Ti3Nb3Al2C4 in P-3m1, +1% (0001) biaxial strain by DFT (PBEsol) → relative change in the (0001) interplanar spacing -0.773 %
PbGe2Te2Se in P1 by DFT (PBEsol) → average volume per atom 27.5 A^3/atom
NbRhCoAg in Pmmm by rev-vdW-DF2 (remark: doubtful: it includes the strain energy of another functional's geometry) → ΔH_f -0.02 eV atom⁻¹
ordered Si0.5Ge0.5 in Pmm2 by r²SCAN+rVV10 → calculated smallest direct gap 0.821 eV
ordered Ba1.5Sr0.5HfO4 in Amm2 by MACE-MPA-0 (machine-learned potential) → lowest zone-center optical phonon frequency (negative if imaginary) -79.28 cm-1
ordered SnS0.2Se0.2Te0.6 in I4mm by DFT (PBE) → average volume per atom 30.8 A^3/atom
MgCd5S3Se3 in Pm by MACE-MPA-0 (machine-learned potential) → bulk modulus B_0 45 GPa
LuGa2AlO6 in R3, R3 chemical order, 100% hetero-pairs by PBE+D3 → calculated E_gap 2.92 eV